Computed values

- NiMn4O8 (space group C2/m): r2SCAN+U D(EF) 0.31 per eV per atom
- Hf6MnPt2 (space group Amm2, orthorhombic): r2SCAN meta-GGA D(EF) 0.99 per eV per atom
- Zr2IrCu (space group P21/m, monoclinic): r2SCAN meta-GGA D(EF) 0.51 per eV per atom
- Ag2Au3 (space group P-1, triclinic): r2SCAN meta-GGA D(EF) 0.25 per eV per atom
- Nd12Re5C15 (space group P-62m, hexagonal): r2SCAN meta-GGA D(EF) 0.21 per eV per atom
- Mg2In3Ga2 (space group P-1, triclinic): r2SCAN meta-GGA D(EF) 0.31 per eV per atom
- Y3CoIn3Sn2 (space group P-62m, hexagonal): r2SCAN meta-GGA D(EF) 0.27 per eV per atom
- Zr2FeAg (space group P4/mmm, tetragonal): r2SCAN meta-GGA D(EF) 0.84 per eV per atom
- Fe4Ni4Rh5 (space group I4/m, tetragonal): r2SCAN meta-GGA D(EF) 0.63 per eV per atom
- Y2NiIr2 (space group Immm, orthorhombic): r2SCAN meta-GGA D(EF) 0.55 per eV per atom
- Ti6CoAs2 (space group P-62m, hexagonal): r2SCAN meta-GGA D(EF) 0.58 per eV per atom
- BaB2C2 (space group P4/mbm, tetragonal): r2SCAN meta-GGA D(EF) 0.043 per eV per atom
- Ti2V3Ru (space group P63/mmc, hexagonal): r2SCAN meta-GGA D(EF) 0.51 per eV per atom
- Y2Rh3Sb (space group P63/mmc, hexagonal): r2SCAN meta-GGA D(EF) 0.45 per eV per atom
- SrCaSb4 (space group Pm): r2SCAN+rVV10 D(EF) 0.13 per eV per atom
- SrAu3Zn2 (space group Cmcm): r2SCAN meta-GGA D(EF) 0.30 per eV per atom